Calculated properties

* Si(100)-2×1 fully covered by H–Si–Si–OH dimers with the same orientation along the row, inhibitor layer of aniline (bound by aniline → C6H6N* + H*, opening a bond of the surface), surface cell area 1.18 nm²: HSE06-D3(BJ)//r2SCAN+rVV10 (remark: r2SCAN+rVV10 missed its lab check on layers' densities and losses; this layer may not form) mean reaction energy of the molecules added between 0 and 0.8 per nm² -0.83 eV, mean reaction energy of the molecules added between 0.8 and 1.7 per nm² -1.02 eV, mean reaction energy of the molecules added between 1.7 and 2.5 per nm² -0.70 eV, mean reaction energy of the molecules added between 2.5 and 3.4 per nm² 0.42 eV
* alpha-Ge, Rh_Ge center: DD-RSH-CAM (remark: an unsure finite-size correction; spin-orbit coupling matters here, and is left out; less sure for a partly filled d or f shell; this method missed its lab check) (0/1−) acceptor level above the valence band 0.32 eV, (0/1−) acceptor level below the conduction band 0.39 eV